First-principles data

## HCl adsorbed on β-Si3N4(0001) with 6.0 NH2 and 6.0 NH per nm², coverage 0.67 per nm², reacted: split into Cl (unbound) and H (on N), 1 Cl-H bond opened
RPBE-D3//r2SCAN+rVV10 results
remark: not checked against measurements; other products may be lower
reactive adsorption energy from the gas (negative if exothermic): -1.06 eV